Calculations on CuNbO3 (R3c) with DFT (PBEsol) yield a mean electron mass of 0.68 electron masses.
With DFT (PBE), we obtain for cubic perovskite lead metastannate a mean electron mass of 0.23 electron masses.
Calculations on CdHgZn3Te5 (Cm) (+2% uniaxial strain along [001]) with DFT (PBEsol) yield a mean electron mass of 0.05 electron masses.
With LAK, we obtain for Sr2HfZrO6 (P4/mmm) a mean electron mass of 0.55 electron masses.
Calculations on GaAlN2 (P3m1) (+1% uniaxial strain along [0001]) with DFT (PBEsol) yield a mean electron mass of 0.24 electron masses.
Calculations on Mg2HgSeTe2 (I-4m2) with DFT (PBEsol) yield a mean electron mass of 0.09 electron masses.
Calculations on delafossite copper indium oxide (R-3m) (-0.5% biaxial strain parallel to (10-10)) with DFT (PBEsol) yield a mean electron mass of 0.50 electron masses.
With GFN1-xTB (tight binding), we obtain for a sheet of B2PN (+1.6% uniaxial strain along a shortest lattice vector) a mean electron mass of 0.56 electron masses.